KIr(HF$_2$)F$_4$ [P1, #1], 193Ir Mössbauer spectrum / r2SCAN / QS(Ir): -2.49 mm/s / principal EFG component V$_{zz}$ at the Ir site: -15.7 ×10²¹ V/m² / EFG asymmetry (Ir): 0.40
Sr6AlIr2O12 [C2/m] / r2SCAN / DOS at the Fermi level (SOC included): 0.13 per eV per atom
As$_4$Te$_3$ [R$\bar{3}$m, #166] / r²SCAN+rVV10 / transverse contraction ratio: 0.24
zinc-blende gallium arsenide [F$\bar{4}$3m, #216], chromium-on-gallium substitution / HSE06 / (+/0) charge transition level above the VBM: 0.01 eV / (+/0) charge transition level below the CBM: 1.34 eV / (0/-) charge transition level above the VBM: 0.67 eV / (0/-) charge transition level below the CBM: 0.68 eV [experiment: GaAs (F-43m): defect level above the valence band = 0.4 eV (for Cr, donor, substitutional, absorption photoionization), defect level above the valence band = 0.5 eV (for Cr, hole trap, donor-like, Cr3+/Cr4+ level of isolated Cr on Ga site, approximate, photocapacitance and DLTS), defect level above the valence band = 0.7 eV (for Cr, 300 K, acceptor), defect level below the conduction band = 0.56 eV (for Cr, deep acceptor, photothermoelectric)]
Ca$_2$EuBi$_2$ [P$\bar{3}$m1, #164] / r²SCAN+SOC / orbital contribution to the Eu magnetic moment with spins oriented along the c axis: -0.037 μ_B / orbital contribution to the Bi magnetic moment with spins oriented along the c axis: 0.006 μ_B / orbital moment per Bi atom (M ∥ a): 0.006 μ_B
Sr$_2$CeO$_4$ (distrontium cerate) [Pbam, #55] / GW (G₀W₀@r²SCAN) / calculated direct band gap: 4.54 eV / calculated electronic band gap E$_g$ with SOC included: 4.35 eV / calculated lowest direct bandgap including spin-orbit interaction: 4.37 eV
LaO (lanthanum monoxide) [P6$_3$/m, #176] / r²SCAN+rVV10 / (ρλ)_max (worst transport axis): 115 ×10⁻¹⁶ Ω m²
La6AuIn3 [Pnnm], 197Au Mössbauer spectrum / r2SCAN / QS(Au): 5.21 mm/s / principal EFG component V$_{zz}$ at the Au site: 49.1 ×10²¹ V/m² / EFG asymmetry (Au): 0.02
Te$_2$SO$_7$ [Pmn2$_1$, #31], tantalum-on-tellurium substitution, at the defect's most favorable μ limit / r²SCAN+rVV10 with HSE06 band edges (remark: further charges may be stable; The perfect crystal gains by a distortion that a defect or a carrier set off in another calculation, so it is probably unstable at 0 K, and these numbers are for the undistorted form) / defect formation energy at mid-gap: 0.33 eV
NiIr [C2/m, #12], 193Ir Mössbauer spectrum / r2SCAN / QS(Ir): 0.99 mm/s / principal EFG component V$_{zz}$ at the Ir site: 6.33 ×10²¹ V/m² / EFG asymmetry (Ir): 0.33
VAgAu$_2$ [P4/mmm, #123] / r2SCAN / principal EFG component V$_{zz}$ at the Au site: -2.12 ×10²¹ V/m² / EFG asymmetry (Au): 0.00 / abs(C$_Q$) for Au: 28.0 MHz / highest nuclear quadrupole resonance frequency of gold: 14.0 MHz
Sr2MgAl2 [Immm] / r2SCAN / principal EFG component V$_{zz}$ at the Sr site: -3.09 ×10²¹ V/m² / EFG asymmetry (Sr): 0.95 / abs(C$_Q$) for Sr: 22.8 MHz / highest nuclear quadrupole resonance frequency of strontium: 3.50 MHz / principal EFG component V$_{zz}$ at the Mg site: 1.88 ×10²¹ V/m² / EFG asymmetry (Mg): 0.09